La2Ni3GaSn4 (space group P-4m2) was studied in DFT (r2SCAN), where its EFG Vzz (La) equals 4.74 ×10²¹ V/m², its La-site field-gradient asymmetry parameter equals 0.95, its abs(CQ) for La equals 23.6 MHz, its highest nuclear quadrupole resonance frequency of lanthanum equals 4.57 MHz, its EFG Vzz (Ga) equals -5.33 ×10²¹ V/m² and its Ga-site field-gradient asymmetry parameter equals 0.00.

Within r2SCAN+rVV10, triclinic C14H12BrClOS (space group P1, triclinic) is found to have a volume of 11 Å3/atom.